Calculated properties

Q: What does rev-vdW-DF2 give for AlHI2 adsorbed on Al/Co-terminated CoAl(110) (remark: an adsorbate has partly split; some starts fell apart, so it may be short-lived)?
A: The d(Al_ads–Co_surf), shortest is 2.37 Å, the shortest bond between an Al atom of the adsorbate and an Al atom of the surface is 2.83 Å, the d(I_ads–Co_surf), shortest is 2.57 Å, the d(I_ads–Al_surf), shortest is 3.08 Å, the d(Al–H) in the adsorbate is 1.59 Å and the d(Al–I) in the adsorbate is 3.10 Å.